When the silicon–lithium complex (Si_Ga–Li_Ga) in GaN (charge +1, spin 1, about C1 symmetry, nucleus: Ga with 4 N at 1.93 to 1.95 Å, 1.95 Å from the atom with the most spin) is calculated with DD-PBE0 on HSE06 geometries, the e²qQ/h for ⁶⁹Ga is 12.9 MHz and the net spin within the atom's Voronoi cell is -0.004 electrons.

When the titanium–calcium complex (Ti_Ga–Ca_Ga) in β-Ga2O3 (charge +1, spin 1/2, on the Ga site with 6 O at a mean 2.00 Å and the Ga site with 6 O at a mean 2.00 Å, about C1 symmetry, nucleus: Ga with 4 O at 1.80 to 1.91 Å, 1.91 Å from the atom with the most spin) is calculated with DD-PBE0 on HSE06 geometries, the e²qQ/h for ⁶⁹Ga is 37.4 MHz and the net spin within the atom's Voronoi cell is -0.005 electrons.